First-principles data

Task: estimate the DFT (r2SCAN) result for a neutral missing iodine atom (Va_{I}) (next to 1 Mg and 2 V) in a sheet of VMgI₄ (36-atom cell).
Answer: ionization energy 4.3 eV

Task: estimate the DFT (r2SCAN) result for AgAuK₂O₄(010) surface (space group #38) (8.6 Å film).
Answer: ionization energy 3.9 eV

Task: estimate the DFT (r2SCAN) result for Zr₂N₂O(100) surface (space group #139) (8.0 Å film).
Answer: ionization energy 4.9 eV

Task: estimate the DFT (r2SCAN) result for the (010) surface of Li2TaO3 (space group C2/m) (8.8 Å film).
Answer: ionization energy 4.1 eV

Q: What does DFT (LDA) give for an isolated sheet of CaSr₂I₆ (space group #12) (2 layers)?
A: The ionization energy is 6.9 eV.

Task: estimate the DFT (PBEsol) result for BiGaTe₂(101̄0) surface (space group #166) (5.1 Å film).
Answer: ionization energy 4.3 eV

Q: What does sX-LDA give for FrSeO₂F(010) surface (space group #11) (13.2 Å film)?
A: The ionization energy is 7.6 eV.

Q: What does HSE06+D3 give for an isolated sheet of TiZrHf₂S₈ (space group #6) (1 layer)?
A: The ionization energy is 6.8 eV.

Task: estimate the HISS result for a sheet of As2Se3 (space group P-3m1) (3 layers).
Answer: ionization energy 5.7 eV

Q: What does r2SCAN+rVV10 give for the (100) surface of K2LiScCl6 (space group I4/m) (13.8 Å film)?
A: The ionization energy is 7.2 eV.

Q: What does r2SCAN+D4 give for the (100) surface of Mg2Cd3S5 (space group Imm2) (8.1 Å film)?
A: The ionization energy is 6.5 eV.

Q: What does DFT (PBEsol) give for Zn₃Cd₂S₂Se₃(112̄0) surface (space group #160) (6.0 Å film)?
A: The ionization energy is 5.8 eV.